m-hafnium oxide, complex of a silicon substitutional on hafnium and a native oxygen interstitial (Si(Hf)–O(i)), charge +1, spin 1/2, about C1 symmetry, nucleus: O with 1 O at 1.32 Å and 2 Hf at 2.20 to 2.53 Å, 1.32 Å from the atom with the most spin
functional: r2SCAN on HSE06 geometries
¹⁷O C_Q: -15.2 MHz
net unpaired spin inside the atomic Voronoi polyhedron: 0.316 electrons

α-quartz SiO2 in P3221, interstitial Cu, charge +2, spin 1/2, about C1 symmetry, nucleus: O with 2 Si at 1.63 to 1.67 Å, 2.4 Å from the atom with the most spin
functional: PBEsol on HSE06 geometries
remark: the sign means little, as η is near 1
¹⁷O C_Q: -4.46 MHz